First-principles data

Formula; Symmetry; Theory; Result
RhNiZn2; No. 123; r2SCAN meta-GGA; lowest zone-center optical phonon frequency (negative if imaginary) 87.80 cm-1
ordered TaAl0.75Ga0.25B; No. 8; r2SCAN meta-GGA; "mean bond length at the Al site for 9-fold coordination 2.704 Å; mean bond length at the Ga site for 9-fold coordination 2.710 Å"
platinum(IV) selenide; No. 227; HSE12; calculated Eg (direct) 1.843 eV
YNiGe; No. 129; PBEsol+DMFT; "largest paramagnetic-state d-shell local moment at long times 0.125 μ_B; largest equal-time local magnetic moment of any d shell 1.001 μ_B; quasiparticle mass renormalization 1.221"